{"compound": "amorphous InGaZnO4", "system": "Zn atom (bonded to 3 O and 1 H; to 4 O without the defect; 1.69 Å from the defect) at interstitial H (charge -1; as H on metal; nearest metals Zn at 1.7 Å, Zn at 1.7 Å, Ga at 2.8 Å, Zn at 3.4 Å and Ga at 3.5 Å)", "method": "r²SCAN", "remark": "not checked against measurements; a learned potential made the glass; usually not the lowest form at this charge; includes a lasting rearrangement of the glass; without the cell's charged background, about 0.2 eV higher per unit of positive charge; with the core hole its sign may differ", "initial-state chemical shift of the Zn 1s binding energy from its mean in the defect-free film [eV]": 0.40, "ΔEB(Zn 1s, initial state) with respect to the same site in the defect-free cell [eV]": 0.45}
{"compound": "amorphous In-Ga-Zn oxide (In:Ga:Zn = 1:3:2)", "system": "Zn atom (bonded to 4 O; 3.86 Å from the defect) at interstitial H (charge -1; as a hydroxyl; nearest metals Zn at 2.6 Å, In at 2.6 Å, In at 2.7 Å, Ga at 3.0 Å and Ga at 3.1 Å)", "method": "r²SCAN", "remark": "not checked against measurements; a learned potential made the glass; metals trap two of the electrons, and in HSE06 such forms are almost never as stable as charge +1; without the cell's charged background, about 0.2 eV higher per unit of positive charge; with the core hole its sign may differ", "initial-state chemical shift of the Zn 1s binding energy from its mean in the defect-free film [eV]": -0.40, "ΔEB(Zn 1s, initial state) with respect to the same site in the defect-free cell [eV]": -0.23}
{"compound": "In-Zn-O in the amorphous phase (In:Zn at. ratio 1:3)", "system": "Zn atom (bonded to 4 O; 3.88 Å from the defect) (the higher in shift of 2 such) at an O vacancy (charge 0; the missing O was bonded to 1 In and 3 Zn; nearest metals Zn at 1.4 Å, Zn at 1.8 Å, In at 2.0 Å, Zn at 2.5 Å and Zn at 3.1 Å)", "method": "r²SCAN", "remark": "not checked against measurements; a learned potential made the glass; the structure isn't a minimum in HSE06; with the core hole its sign may differ", "initial-state chemical shift of the Zn 1s binding energy from its mean in the defect-free film [eV]": 0.31, "ΔEB(Zn 1s, initial state) with respect to the same site in the defect-free cell [eV]": -0.04}
{"compound": "amorphous In-Zn oxide (In:Zn = 1:5)", "system": "Zn atom (bonded to 4 O; 3.45 Å from the defect) at interstitial H (charge +1; as a hydroxyl; nearest metals Zn at 2.5 Å, Zn at 2.5 Å, Zn at 2.5 Å, Zn at 2.6 Å and Zn at 2.7 Å)", "method": "r²SCAN", "remark": "not checked against measurements; a learned potential made the glass; without the cell's charged background, about 0.2 eV higher per unit of positive charge; with the core hole its sign may differ", "initial-state chemical shift of the Zn 1s binding energy from its mean in the defect-free film [eV]": 0.22, "ΔEB(Zn 1s, initial state) with respect to the same site in the defect-free cell [eV]": 0.04}
{"compound": "amorphous In-Zn oxide (In:Zn = 1:1)", "system": "Zn atom (bonded to 3 O; to 4 O without the defect; 1.76 Å from the defect) at an O vacancy (charge 0; the missing O was bonded to 3 In and 1 Zn; nearest metals Zn at 1.8 Å, In at 2.0 Å, In at 2.5 Å, In at 2.7 Å and Zn at 2.8 Å)", "method": "r²SCAN", "remark": "not checked against measurements; a learned potential made the glass; with the core hole its sign may differ", "initial-state chemical shift of the Zn 1s binding energy from its mean in the defect-free film [eV]": 0.66, "ΔEB(Zn 1s, initial state) with respect to the same site in the defect-free cell [eV]": 0.86}
{"compound": "Ga-Zn-O in the amorphous phase (Ga:Zn at. ratio 1:5)", "system": "Zn atom (bonded to 4 O; 2.69 Å from the defect) at interstitial H (charge -1; as a hydroxyl; nearest metals Zn at 2.5 Å, Zn at 2.6 Å, Zn at 2.7 Å, Zn at 3.0 Å and Zn at 3.0 Å)", "method": "r²SCAN", "remark": "not checked against measurements; a learned potential made the glass; it may ionize in a larger cell; metals trap two of the electrons, and in HSE06 such forms are almost never as stable as charge +1; without the cell's charged background, about 0.2 eV higher per unit of positive charge; with the core hole its sign may differ", "initial-state chemical shift of the Zn 1s binding energy from its mean in the defect-free film [eV]": -0.34, "ΔEB(Zn 1s, initial state) with respect to the same site in the defect-free cell [eV]": 0.21}
{"compound": "amorphous In-Ga-Zn oxide (In:Ga:Zn = 2:1:2)", "system": "Zn atom (bonded to 4 O; to 5 O without the defect; 2.95 Å from the defect) at interstitial H (charge -1; as H on metal; nearest metals Zn at 1.8 Å, In at 1.8 Å, Zn at 3.0 Å, Ga at 3.0 Å and In at 3.0 Å)", "method": "r²SCAN", "remark": "not checked against measurements; a learned potential made the glass; usually not the lowest form at this charge; includes a lasting rearrangement of the glass; without the cell's charged background, about 0.2 eV higher per unit of positive charge; with the core hole its sign may differ", "initial-state chemical shift of the Zn 1s binding energy from its mean in the defect-free film [eV]": -0.21, "ΔEB(Zn 1s, initial state) with respect to the same site in the defect-free cell [eV]": 0.10}
{"compound": "amorphous In-Ga-Zn-O (In:Ga:Zn = 4:2:3)", "system": "Zn atom (bonded to 4 O; 3.79 Å from the defect) at an O vacancy holding one H (charge +1; as H on metal; the missing O was bonded to 2 In and 2 Zn; nearest metals Zn at 1.8 Å, Zn at 1.9 Å, In at 2.0 Å, In at 2.6 Å and In at 3.7 Å)", "method": "r²SCAN", "remark": "not checked against measurements; a learned potential made the glass; without the cell's charged background, about 0.2 eV higher per unit of positive charge; with the core hole its sign may differ", "initial-state chemical shift of the Zn 1s binding energy from its mean in the defect-free film [eV]": -0.20, "ΔEB(Zn 1s, initial state) with respect to the same site in the defect-free cell [eV]": 0.20}
{"compound": "amorphous In-Ga-Zn-O (In:Ga:Zn = 10:1:1)", "system": "Zn atom (bonded to 4 O; 3.38 Å from the defect) at an O vacancy (charge +2; the missing O was bonded to 3 In; nearest metals In at 2.4 Å, In at 2.6 Å, In at 2.9 Å, In at 2.9 Å and Zn at 3.2 Å)", "method": "r²SCAN", "remark": "not checked against measurements; a learned potential made the glass; without the cell's charged background, about 0.2 eV higher per unit of positive charge; with the core hole its sign may differ", "initial-state chemical shift of the Zn 1s binding energy from its mean in the defect-free film [eV]": 0.08, "ΔEB(Zn 1s, initial state) with respect to the same site in the defect-free cell [eV]": -0.18}
{"compound": "amorphous In-Ga-Zn-O (In:Ga:Zn = 1:3:6)", "system": "Zn atom (bonded to 4 O; 3.13 Å from the defect) at an O vacancy holding one H (charge +1; as H on metal; the missing O was bonded to 2 Ga and 2 Zn; nearest metals Ga at 1.9 Å, Zn at 2.1 Å, Zn at 2.5 Å, Ga at 3.0 Å and Zn at 3.1 Å)", "method": "r²SCAN", "remark": "not checked against measurements; a learned potential made the glass; without the cell's charged background, about 0.2 eV higher per unit of positive charge; with the core hole its sign may differ", "initial-state chemical shift of the Zn 1s binding energy from its mean in the defect-free film [eV]": 0.08, "ΔEB(Zn 1s, initial state) with respect to the same site in the defect-free cell [eV]": 0.11}
{"compound": "Ga-Zn-O in the amorphous phase (Ga:Zn at. ratio 1:2)", "system": "Zn atom (bonded to 4 O; 3.40 Å from the defect) at an O vacancy (charge 0; the missing O was bonded to 2 Ga and 1 Zn; nearest metals Ga at 1.6 Å, Ga at 1.6 Å, Zn at 2.9 Å, Zn at 3.4 Å and Zn at 3.4 Å)", "method": "r²SCAN", "remark": "not checked against measurements; a learned potential made the glass; includes a lasting rearrangement of the glass; with the core hole its sign may differ", "initial-state chemical shift of the Zn 1s binding energy from its mean in the defect-free film [eV]": 0.90, "ΔEB(Zn 1s, initial state) with respect to the same site in the defect-free cell [eV]": 0.20}
{"compound": "amorphous In-Ga-Zn-O (In:Ga:Zn = 5:1:6)", "system": "Zn atom (bonded to 4 O; 2.11 Å from the defect) at an O vacancy (charge 0; the missing O was bonded to 2 In and 2 Zn; nearest metals In at 1.6 Å, Zn at 1.8 Å, Zn at 2.1 Å, In at 2.3 Å and Ga at 3.7 Å)", "method": "r²SCAN", "remark": "not checked against measurements; a learned potential made the glass; with the core hole its sign may differ", "initial-state chemical shift of the Zn 1s binding energy from its mean in the defect-free film [eV]": 0.76, "ΔEB(Zn 1s, initial state) with respect to the same site in the defect-free cell [eV]": 0.53}